Simulation summary

We ran RPBE on F diffusing through the bulk of bcc W (remark: the same calculation in r2SCAN missed its lab check) and found that its relative stability of substitutional F (energy above the lowest-energy F state there) is 0.00 eV and its E(F_i) − E(most stable F state there) is 0.81 eV.

We ran DFT (PBEsol) on F diffusion along the Σ5 (310)[001] symmetric tilt grain boundary in bcc Mo (remark: the same calculation in r2SCAN missed its lab check) and found that its relative stability of substitutional F (energy above the lowest-energy F state there) is 0.87 eV and its E(F_i) − E(most stable F state there) is 0.00 eV.